| compound | symmetry | functional | Zn2SnO4–Mg2SnO4 mixing energy (Fd-3m endmembers as reference) [meV/atom] |
|---|---|---|---|
| MgO4SnZn | Imma | PW91 | -1.675 |